Calculated properties

4H-SiC (space group P63mc), Mg on Si's site next to P on Si's site, 4H polytype, charge 0, spin 1/2, on the quasi-cubic site of Si and the quasi-cubic site of Si, about C1 symmetry, nucleus: Si with 4 C at 1.85 to 1.89 Å, 1.85 Å from the atom with the most spin | HSE (remark: the isotropic part lacks core polarization) | principal ²⁹Si hyperfine value (smallest in size): 28.6 MHz | principal ²⁹Si hyperfine value (middle in size): 28.8 MHz | principal ²⁹Si hyperfine value (largest in size): 30.1 MHz